First-principles data

At the DFT-r2SCAN level, TiSiC2 (space group Pmc21) shows an a-axis lattice constant of 3.233 angstrom, a length of lattice vector b of 5.871 angstrom and a length of lattice vector c of 4.821 angstrom. At the r²SCAN+D3(BJ) level, a selenium-on-sulfur substitution (site 2 of 3) in HfS$_{3}$SnTe (space group P3m1) (1 in 12) shows an a-axis lattice constant of 3.747 angstrom, a length of lattice vector c of 12.49 angstrom, a ⟨d⟩ from the doped site to its 3 NNs of 2.697 angstrom and a volume change per atom of 1.040 %.